Simulation summary

Compound, Symmetry, Case, Theory, Remark, Result
orthorhombic MnCo2 (001), Cmcm, 7.8 Å slab, PET-OMat-S (machine-learned potential), -, surface energy per unit area 2.43 J m-2
monoclinic InAl4GaSe5S, Cm, -, r²SCAN-L, doubtful: it includes the strain energy of another functional's geometry, ΔE_mix vs. Cm InGa5Se5S and Cm InAl5Se5S -10.78 meV per atom
orthorhombic ordered GaP0.375As0.375Sb0.25, Amm2, "Er_Ga (next to 4 P), sublattice concentration 1/16", HSE12, -, computed widest gap in the density of states around EF 1.145 eV; computed HOMO-LUMO energy gap ΔEHL 1.145 eV; total magnetic moment per cell 3 Bohr magnetons; maximum atom-resolved spin moment 3.022 Bohr magnetons
orthorhombic CaSc2SiN4, Cmcm, "neutral v_Sc, 48-site supercell", HISS, doubtful, computed widest gap in the density of states around EF 0.959 eV
Tl2LiAgIBrCl2, Pmm2, -, DFT (PBEsol), -, atomic volume 28.5 Å³/atom
YZnAsO, R-3m, -, DFT (PBEsol), -, CBM effective mass 0.34 m₀
4H-Ag (10-11), P63/mmc, 6.6 Å slab, r²SCAN+D3(BJ), -, density of states within about 0.2 eV of the Fermi energy 0.317 states/eV per atom
BaAl2S4, Cccm, -, vdW-DF2, -, CBM effective mass 0.36 m₀
monoclinic Y4AuAsSe2, P2/m, "neutral v_Y (next to 2 As, 1 Au and 3 Se), 32-atom supercell, referenced to the pure elements", DFT (PBEsol), -, defect formation energy 3.11 eV
cubic Sc3InS, Pm-3m, "neutral H_i, 40-site supercell", DFT (PBEsol), -, density of states within about 0.4 eV of the Fermi energy 0.587 states/eV per atom
hexagonal In2AlN3, P63mc, "Ge_Al, sublattice concentration 1/8", optB88-vdW, doubtful: it includes the strain energy of another functional's geometry, substitutional energy 3.10 eV
Zr3AlC2 MAX phase, P63/mmc, "Ca_Zr (6-fold site), sublattice concentration 1/18", HSE06 hybrid DFT, -, density of states within about 0.4 eV of the Fermi energy 0.236 states/eV per atom
brucite-type H2CoO2, -, "2D sheet, layer count 2", DFT-LDA, -, work function φ 2.00 eV
Ba2ZnBi2, C2/c, "In substituting for Zn, 1 in 6", r2SCAN meta-GGA, -, "a-axis lattice constant 10.30 angstrom; b-axis length 14.50 angstrom; unit cell dimension c 7.219 angstrom; ⟨dNN⟩ (dopant site, 4-fold coordination) 3.000 angstrom; relative change in volume per atom 1.286 %"
monoclinic Sr2PdAg, P21/m, -, r2SCAN meta-GGA, -, "a-axis lattice constant 6.253 angstrom; b-axis length 4.626 angstrom; unit cell dimension c 8.638 angstrom; mass density 5.523 g/cc; mean nearest-neighbour distance 3.036 angstrom; ∠(a, c) of the conventional cell 110.4 °"
rhombohedral MgNi4Ga3 (10-10), R-3m, 5.9 Å slab, HSE06 hybrid DFT, -, density of states within about 0.2 eV of the Fermi energy 0.374 states/eV per atom
monoclinic LiSeAsS (010), Cm, 10.6 Å slab, DFT (PBEsol), -, mean nearest-neighbour distance 2.357 angstrom; film thickness (nucleus to nucleus) 7.994 angstrom; minimum interatomic distance 2.178 angstrom
orthorhombic EuFeO3 (100), Pnma, 10.7 Å slab, DFT (PBEsol), not the ground state, work function φ 4.79 eV
cubic CaSiO3 perovskite, Pm-3m, "Co_Ca, sublattice concentration 1/7", DFT (PBEsol), -, total magnetic moment per cell 3 Bohr magnetons; maximum atom-resolved spin moment 2.584 Bohr magnetons
tetragonal ordered Sn0.5Ge0.5Se2, P-42c, "neutral Sn_Ge, 24-site supercell", DFT-LDA, -, computed widest gap in the density of states around EF 0.478 eV; computed HOMO-LUMO energy gap ΔEHL 0.478 eV
RbGeBr2I, P21/m, "neutral Rb vacancy, 30-atom cell, from the pure elements", DFT (PBEsol), -, defect formation energy 3.92 eV
monoclinic Ca2Ti3O8 (110), C2/m, 15.7 Å slab, HSE06 hybrid DFT, -, E_vac − E_CBM 2.58 eV
rhombohedral Ti2HfNb2C5, R3m, "neutral v_Hf, 40-site supercell", WC, -, density of states within about 0.4 eV of the Fermi energy 0.290 states/eV per atom
hexagonal La2Cu3Si, P63/mmc, -, DFT (PBEsol), -, ΔHf -0.34 eV/atom